[PBEsol] CaMgSnPBr₃ (Pmmm) (remark: doubtful: the cell and its end members may not have kept one structure): energy of mixing from Mg2SnPBr3 and Ca2SnPBr3 in the P4/mmm structure = 11.46 meV/atom
[PBE] LiGaSSe (1 0 0) (Pmn2₁), thickness t = 9.7 Å: electron affinity = 3.51 eV
[PBEsol] β-tin(IV) nitride (0001), thickness t = 5.2 Å: surface energy = 1.70 J/m²
[PET-MAD-S 1.6 (machine-learned potential)] Ti5NbN6 (C2/m), (100) surface, 13.5 Å film: surface energy = 2.93 J/m²
[r2SCAN] protactinium(IV) bromide (PaBr₄) (I4₁/amd): magnetic moment = 0.20 μB per atom
[HSE06+D3(BJ)] BiSbBr6 (C2), sheet, 1 layer: calculated band gap = 3.30 eV
[WC] KMgZn₃AsO₃ (Amm2) (remark: doubtful): hole mass (harmonic mean over directions) = 0.549 m_e
[LDA] α-lithium gallium oxide: lattice constant a = 2.884 Å, lattice constant c = 14.17 Å; vs experimental value: a = 2.911, c = 14.47 Å (α, trigonal)
[LDA] Au₂Cu (P-3m1): formation energy = 0.00 eV per atom
[PBE] CuAl6 (C2/m), neutral Al vacancy (next to 11 Al and 1 Cu), 28-atom cell, Cu-rich: formation energy = 0.58 eV
[PBE] NaCuAs (P63/mmc), neutral As vacancy, 24-atom cell: mean outward shift of the defect site's first shell of neighbours = 0.351 Å, largest shift of a host atom = 0.351 Å
[PBE+D3] β-germanium(IV) nitride (0001), thickness t = 4.7 Å: ionization energy = 5.93 eV